{"compound": "AgCa (100)", "space_group": "Cmcm", "system": "6.2 Å thin film", "method": "r2SCAN+rVV10", "density of states N(E) averaged over approximately EF ± 0.2 eV [states/eV per atom]": 0.620}
{"compound": "KMo3S3 (0001)", "space_group": "P6_3/m", "system": "6.6 Å thin film", "method": "DFT (LDA)", "mean nearest-neighbor separation [Å]": 2.504, "geometric slab thickness excluding atomic radii [Å]": 4.313, "min. internuclear distance [Å]": 2.403}
{"compound": "AlAs4In3", "space_group": "P-43m", "method": "DFT-PBEsol", "formation energy from the elements [eV atom⁻¹]": -0.25}
{"compound": "AgPb", "system": "(110)-oriented film, thickness: approx. 13 Å", "method": "DFT-PBE", "work function Φ [eV]": 3.91}
{"compound": "hcp Co (0001)", "system": "17.8 Å thin film", "method": "EAM (force field)", "γ_surf [J/m²]": 2.31, "experimental value": "Co (β (HCP), P63/mmc): mean surface energy 2.1 J/m²"}
{"compound": "BiSb3Te3Se3", "system": "sheet", "method": "PET-OMat-S+D3(BJ) (machine-learned potential)", "formation energy from the elements [eV atom⁻¹]": -0.15}
{"compound": "CuAu-ordered AlGaN2", "system": "neutral nitrogen monovacancy, supercell of 32 atoms", "method": "DFT-PBEsol", "net spin magnetisation per cell [Bohr magnetons]": 0.926, "maximum site-projected spin moment [Bohr magnetons]": 0.056}
{"compound": "MgSe2Zn (11-20)", "space_group": "P3m1", "system": "6.1 Å thin film", "method": "DFT-PBEsol", "IP [eV]": 5.97}